First-principles data

[hybrid DFT (HSE06)] Ag1 Mn1 S4 Ti1 (space group Imma): theoretical E_gap = 0.00 eV
[SCAN+rVV10] Cu2 Zn1 Zr5 (space group I4/mmm) (remark: doubtful: it includes the strain energy of another functional's geometry): formation energy per atom = -0.15 eV per atom
[HSEsol] MnCo2In3 (space group P4/mmm) (remark: doubtful): V/N = 16.9 Å³ per atom
[hybrid DFT (HSE06)] YF3 (space group P63/mmc): theoretical smallest valence-to-conduction band gap at the same k-point = 9.879 eV, directional harmonic mean hole mass ⟨1/mh*⟩⁻¹ = 2.288 m_0